First-principles data

Dy2O2(SO4) (C2/c), (001) surface, ending in Dy over O | r2SCAN meta-GGA (remark: 4f levels left out) | E<sub>SS</sub> − E<sub>V</sub> (filled surface states) 0.49 eV | energy of the lowest unoccupied surface state below the CBM 1.04 eV | isotropic surface stress f (tensile positive) 0.4 N/m
β-VO<sub>5</sub>S, (101) face, top layer O, then V | r²SCAN+U | E<sub>SS</sub> − E<sub>V</sub> (filled surface states) 0.57 eV | isotropic surface stress f (tensile positive) 0.3 N/m
Bi3SbSe3 (P21/m), (001) surface, ending in SbSe over 2 Bi | r²SCAN+rVV10 | E<sub>SS</sub> − E<sub>V</sub> (filled surface states) 0.20 eV | isotropic surface stress f (tensile positive) 0.1 N/m
lithiowodginite (Ta<sub>3</sub>LiO<sub>8</sub>), (010) face, top layer 2 O, then 2 O and 2 Ta | r2SCAN meta-GGA | E<sub>SS</sub> − E<sub>V</sub> (filled surface states) 0.39 eV | isotropic surface stress f (tensile positive) -1.6 N/m
GaAgGeSe<sub>4</sub> (I-4), (100) face, top layer half a plane of Se, then half a plane of Se and AgGaGe | r²SCAN+rVV10 | E<sub>SS</sub> − E<sub>V</sub> (filled surface states) 0.43 eV | isotropic surface stress f (tensile positive) -0.1 N/m
MnBaS<sub>2</sub> (Cmcm), (010) face, top layer S, then Ba | r²SCAN+rVV10 | E<sub>SS</sub> − E<sub>V</sub> (filled surface states) 0.50 eV | isotropic surface stress f (tensile positive) -0.2 N/m
MoTe<sub>2</sub>O<sub>7</sub> (P2<sub>1</sub>/c), (010) face, top layer O, then O, Te, O and MoO | r2SCAN meta-GGA | E<sub>SS</sub> − E<sub>V</sub> (filled surface states) 0.41 eV | isotropic surface stress f (tensile positive) 0.4 N/m
SnGa<sub>4</sub>O<sub>8</sub> (C2/m), (71-1) face, top layer SnGa4O8, then SnGa4O8 | r2SCAN meta-GGA | E<sub>SS</sub> − E<sub>V</sub> (filled surface states) 0.98 eV | isotropic surface stress f (tensile positive) -0.8 N/m